crystal, space group, system, method, remark, result
amorphous InGaZnO4 of low density (4.75 g/cm³), -, "Zn atom (bonded to 4 O; 3.93 Å from the defect) at interstitial H (charge -1; as H on metal; nearest metals Ga at 1.6 Å, In at 2.6 Å, Zn at 2.7 Å, In at 3.4 Å and Ga at 3.6 Å)", r²SCAN, "such values missed their lab check; a learned potential made the glass; usually not the lowest form at this charge; the sign means little, as η is near 1", zinc-67 quadrupolar coupling C_Q -25.5 MHz; quadrupolar asymmetry parameter ηQ 0.95
bond-switching model of amorphous SiO2 at normal density, -, "one N2 molecule, at one cell's limiting aperture, a ring window of 7 Si and 7 O atoms, centered 2.38 Å from the closest atom of the undeformed glass, nearest contact N–O 2.55 Å", PBE0-D3(BJ) on r²SCAN+rVV10 geometries, the same calculation in r2SCAN+rVV10 missed its lab check on average over such films; the glass is a bond-switching model, "energy barrier for permeation from the gas phase to the highest saddle point on the most favourable path through the glass 0.64 eV; overall diffusion barrier along the optimal minimum-energy path (MEP) through the glass, referenced to the lowest-energy site 0.89 eV"
the aqueous cleavage of the Si-O bond of Si(OH)3-OZr(OH)3 (a cluster model of a silicate of Zr) by acid hydrolysis with H3O⁺, -, "3 further explicit waters, etchant at 1 mol/L, associative path", ωB97M-V/SMD//B3LYP-D4, "this method missed its lab check; the change with temperature is unreliable; the metal has fewer neighbors than in many solids, so may react far more easily than its film; the metal may hold too few waters; forms with a further bridge, which can be much lower, were left out", Gibbs free energy barrier at 80 °C (largest rise from the reactants or any preceding minimum) 77.1 kJ/mol; log10 of the pseudo-first-order Eyring rate constant per bond in s⁻¹ at 80 °C and 1 mol/L etchant 1.5; Gibbs free energy barrier at 160 °C (largest rise from the reactants or any preceding minimum) 79.7 kJ/mol; log10 of the pseudo-first-order Eyring rate constant per bond in s⁻¹ at 160 °C and 1 mol/L etchant 3.3
bare monoclinic HfO2(-111), -, "C atom (in C4H10N; bonded to N and 3 C) of reacted SiH2(NHtBu)2 (split into C4H12NSi (on Hf and O) and C4H10N (on Hf)), coverage 0.76 per nm²", PBEsol ΔSCF on r²SCAN+rVV10 geometries, not checked against measurements; other products may be lower, core-level C 1s binding-energy shift (relative to C bonded to N and 3 C in gaseous SiH2(NHtBu)2) -0.50 eV
"initially bare NiAl(110), after adsorbing 13.0 O per nm²", -, "reaction O(g) → O(surface), 0.92 nm² cell", rev-vdW-DF2//r²SCAN+rVV10, "r2SCAN+rVV10 missed its lab check; a rebuilt layer, which a real surface needn't reach; r2SCAN+rVV10's magnetism here may be an artefact", "avg. reaction energy, zero to current coverage -7.01 eV"
amorphous Si3N4 surface with 4.3 NH2 nm⁻² and 4.3 NH nm⁻², -, "reaction [C4H8O]* + Mo(PhEt)2 → [C4H8O]Mo(PhEt)* + PhEt (Mo(PhEt)2 = bis(ethylbenzene)molybdenum) at a full inhibitor layer of butanal (bound by butanal → C4H8O*; 0.9 per nm²), 1.16 nm² periodic slab, gas held at 10 Pa", transition-state theory on optB88-vdW//r²SCAN+rVV10, "not checked against measurements; crowded by its periodic images; from a constrained structure, not a true saddle; its edge-sharing tetrahedra may be unusually reactive; one patch of a glass that a learned potential made; the slab has a lower form; with estimated vibrations", "log10 of the surface reaction rate constant relative to the adsorbed state, k in s⁻¹, T = 250 °C -8.7"
clean GaAs(110), -, "reaction Te (adatom) + As (top layer) → Te (top layer) + As (adatom) (an adatom's exchange into the top layer), 1.35 nm² cell", transition-state theory on rev-vdW-DF2//r²SCAN+rVV10, not checked against measurements; a spin crossing wasn't calculated; its electronic state is in doubt, log10 of k in 1/s for the activated step at a temperature of 400 °C 5.1; log10 of k in 1/s for the activated step at a temperature of 550 °C 6.6; log10 of k in 1/s for the activated step at a temperature of 700 °C 7.5
uncovered (111) face of copper, -, "band of the C-C stretch of CH bonded to two C (mixed with the bend of CH bonded to two C; the highest in wavenumber of 3 such; 2 modes per cell) at the reacting site after the step aniline → NHPh* + H* (aniline dissociates at a bond to H), computational cell 0.9 nm² in area", rev-vdW-DF2, not checked against measurements; the product may have lower forms, IIR per cell (E ⊥ surface) 2.9 km/mol
diamond cubic Si, Fd-3m, "Sb on Si's site next to interstitial C, charge 0, Cs symmetry, local vibrational mode: the 2nd highest of 3, mainly a stretch of Si-C", r²SCAN, -, "harmonic wavenumber ν̃ 887 cm^-1; harmonic mode frequency ω (64-site supercell, Brillouin zone sampled at one point) 881 cm^-1; harmonic frequency with ¹³C substituted for ¹²C at the defect C atom 861 cm^-1; ω_harm (²⁸Si → ³⁰Si at one Si 1.77 Å from defect C) 882 cm^-1"
CH3C(CH)CHC(CH2)CH3/Ru(10-15) adsorption system, -, -, RPBE//rev-vdW-DF2, the same calculation in rev-vdW-DF2 missed its lab check, formation energy ΔEf with respect to gaseous CH4 and H2 6.93 eV
"first TS of Si-N cleavage (SiCN cluster model Si(NH2)3-NHSi(CH3)3, etching species F⁻, aqueous)", -, "3 further explicit waters, etchant at 1 mol/L, associative path; at this point: Si-F forms", ωB97M-V/SMD//B3LYP-D4, -, Si-N Wiberg bond order (bond to the leaving group) 0.78; IAO partial charge of the central Si 1.72 e; IAO charge q(N) of the leaving atom -1.17 e; Wiberg bond index of the forming Si–F bond 0.18
amorphous In-Zn-O with In:Zn = 1:1, -, "In atom (bonded to 5 O; 3.76 Å from the defect) at interstitial H (charge +1; as a hydroxyl; nearest metals In at 2.6 Å, Zn at 2.6 Å, In at 2.7 Å, In at 2.9 Å and In at 3.0 Å)", r²SCAN, "not checked against measurements; a learned potential made the glass; includes a lasting rearrangement of the glass; without the cell's charged background, about 0.2 eV higher per unit of positive charge; with the core hole its sign may differ", initial-state In 1s core-level binding energy shift relative to the In average in the defect-free film 0.36 eV; initial-state In 1s core-level binding energy shift relative to the same atom in the defect-free structure 0.02 eV
Ge-doped stepped Ir(211) (one dopant atom on the Ir site 0.7 Å below the surface), -, -, r²SCAN+rVV10 on rescaled rev-vdW-DF2 geometries, the same calculation in rev-vdW-DF2 missed its lab check on pure metals, Ge-for-Ir substitution energy vs. solid germanium and iridium -1.09 eV; segregation energy E_seg with respect to the same type of site at a depth of 4.6 Å (negative if this site is favoured) -1.61 eV
gas-phase dissociative ionization e⁻ + GeMe3Br → GeMe2Br + CH3⁺ + 2 e⁻, -, -, B2GP-PLYP-D3(BJ)//ωB97X-D3(BJ), not checked against measurements, thermodynamic energy threshold E_thr at 0 K 13.11 eV
zinc-blende SiGe, -, "F_i–V_Si complex, alloy with ordered site occupancy, spin-only moment 1 μ_B at charge state 0, 2 μ_B at charge state -1", HISS, "the same atoms are lower as another defect; the spin is unsure; other motions may carry the capture; such barriers missed their lab check, and real ones can be far lower", "nonradiative electron capture barrier in the Marcus approximation, charge state 0 before capture 0.09 eV"
"Cu2O(100) with bridging OH at an areal density of 5.6/nm², standing in for copper's native oxide", -, "reaction [C2H3O2]* + MoCl5 → Cl* + [C2H3O2]MoCl4* at a full inhibitor layer of acetic acid (bound by AcOH + OH* → C2H3O2* + H2O; 5.6 per nm²), 1.43 nm² periodic slab, gas held at 10 Pa", transition-state theory on r²SCAN+rVV10, "not checked against measurements; from a constrained structure, not a true saddle; its electronic state is in doubt; the top may be a constrained point on the way into the layer; with estimated vibrations", "Arrhenius activation energy referenced to the adsorbed state at 400 °C 0.50 eV; log₁₀ of the Arrhenius prefactor for the surface reaction starting from the adsorbed state, in s⁻¹, at 400 °C 12.5; log10 of the surface reaction rate constant relative to the adsorbed state, k in s⁻¹, T = 400 °C 8.8; log10 of the reverse rate constant in s⁻¹ at 400 °C 6.0; log10 of the forward rate per site in s⁻¹ at 400 °C, ignoring the reverse reaction 3.1"
surface reaction Al(C2H5)3Br* + TiBr3* → Al(C2H5)2Br* + Ti(C2H5)Br3* on the Al-terminated γ-TiAl(110) surface, -, -, rev-vdW-DF2, -, "transition-state Al–C bond length for the bond being broken 2.48 angstrom; TS C···Ti distance (bond formation) 3.22 angstrom; ν_imag of the transition state (magnitude, slab frozen) 50 cm^-1; net atomic Bader charges summed over the adsorbate in the transition state -1.82 e; zero-point energy correction to the forward activation energy 0.03 eV"
pristine TiN(100), -, "reaction [C5H7O2]* + Mo(NtBu)2(NMe2)2 → NMe2* + [C5H7O2]Mo(NtBu)2(NMe2)* (Mo(NtBu)2(NMe2)2 = bis(tert-butylimido)bis(dimethylamido)molybdenum) at a full inhibitor layer of acetylacetone (enol) (bound by Hacac → C5H7O2* + ½ H2; 3.4 per nm²), 1.78 nm² of surface per supercell", optB88-vdW//r²SCAN+rVV10, "not checked against measurements; from a constrained structure, not a true saddle; its electronic state is in doubt", Ea from the adsorbed state 5.32 eV
adsorbed-state dissociation Ni(CH3N(CH2)CH2CH2N(CH3)CH3)Cl2* → NiCl2* + CH3N(CH2)CH2CH2N(CH3)CH3* on NiSi(111) terminated by both Ni and Si, -, -, optB88-vdW//rev-vdW-DF2, this method puts whole depositions too far uphill, "reaction energy E_rxn, non-interacting separate adsorbates -0.12 eV"
Rh, No. 225, "Rh-vacancy-assisted migration of Rh-site Si, path: the lowest for long-range travel", RPBE, the same calculation in PBEsol missed its lab check, "pressure derivative of the migration barrier, dE_m/dP 2.9 Å^3; strain derivative of the migration barrier for biaxial strain in the (111) plane (tensile positive), minimum over orientations -82 meV/%; biaxial strain sensitivity of the activation energy for migration, (111) plane, tension positive, signed maximum over orientations -7 meV/%; (∂Em/∂ε)_min over orientations, uniaxial stress along [100], tension positive -77 meV/%; (∂Em/∂ε)_max over orientations, uniaxial stress along [100], tension positive 13 meV/%"
"H-transfer step from adsorbed CH3CH(CH)NC(CH3)NCH(CH2)CH3 to the Co(0001) surface, CH3CH(CH)NC(CH3)NCH(CH2)CH3* → CH3CH(CH)NC(CH3)NCH(CH)CH3* + H*", -, -, RPBE//rev-vdW-DF2, -, barrier height from the adsorbed reactant to the transition state 0.48 eV
substitutional defect Cu_Se in an unsupported 2H-WSe2 sheet one monolayer thick, -, -, r²SCAN+rVV10, not checked against measurements, formation energy when neutral (from fcc Cu and solid Se) 3.78 eV
"vacancy-compensated antipolar Pbca-HfO2 (12.5 cation% Al, 6.25 cation% Ce, 3.12% of O sites vacant)", -, "fully relaxed, single Hf26Al4Ce2O62 SQS", r²SCAN+rVV10, -, "mean Al charge state from Bader partitioning, positive for electron loss 2.59 e; mean Hf charge state from Bader partitioning, positive for electron loss 2.72 e; mean Ce charge state from Bader partitioning, positive for electron loss 2.39 e; mean O charge state from Bader partitioning, positive for electron loss -1.39 e"
monoclinic ZrO2(001) on amorphous SiO2, -, Zr atom (bonded to 7 O at 2.05 to 2.27 Å; 6.3 Å into the monoclinic ZrO2 from the interface) in a stack, HSE06 ΔSCF, atoms' shifts narrowly missed their lab check; one small model of the interface, "EB(Zr 3d) − mean EB(Zr 3d, monoclinic ZrO2 interior) 0.06 eV"